Calculations on Eu4PdPt3 (Pmm2) with DFT-r2SCAN yield a Eu 5d partial density of states at the Fermi level per eV per Eu atom of 0.13, a Eu 4f partial density of states at the Fermi level per eV per Eu atom of 2.08, a Pd 4d partial density of states at the Fermi level per eV per Pd atom of 0.10 and a Pt 5d partial density of states at the Fermi level per eV per Pt atom of 0.14.